Computed values

crystal, method, defect formation energy relative to the atom in c-Si [eV], E_final − E_initial for the jump [eV]
"C hopping along Sn(for Si⁰)-Si³⁺-O at a Si(110)/SiO2 interface, model G (entry 7: Si-Si 2.42 Å, Si-O-Si 128°) at -2.0% strain", HSE06, 1.83, 1.77
"O jump along Si(0)–Si(II)–NH (one O replaced by NH) in model A of the interface between Si(111) and SiO2 (case 70, Si–Si distance 2.31 Å, Si–O–Si angle 148°) strained by +1.0%", PET-MAD (a learned potential), -0.902, 3.18